First-principles data

[TASK] In-for-As substitution near the interface of HfO2 with In-terminated InAs(001), 1.1 Å into the InAs from interface 2, the lower cation-terminated (001) face of InAs against HfO2, at a site bonded to 4 In (remark: one site in one model; shallow levels aren't counted; includes a wider rearrangement of the stack): most stable defect charge state with the Fermi energy at the valence-band maximum of InAs = 4 e, stable charge state for the Fermi level at the InAs conduction band minimum = -1 e